Q: What does HSE06 ΔSCF on r2SCAN+rVV10 geometries give for a surface Hf atom (bonded to 6 O, and to C of the adsorbate; 0.9 Å below the adsorbate-free surface's top heavy atom; one of 2 alike) beside the adsorbed product of the step CCTBA → CO* + C11H10Co2O5* (CCTBA dissociates at its Co-C bond) on bare (-111) surface of monoclinic HfO2 (coverage 0.76 per nm²) (remark: its lab check passed, but had no case like this; its calibration, in a metal, may not carry over; the product may have lower forms; less sure, as electrons probably drifted into a level that the hole pulls down; less sure for a transition metal in a compound)?
A: The Hf 4f7/2 binding energy (referenced to the vacuum level of the adsorbate-free surface, calibrated to one measured line) is 21.42 eV.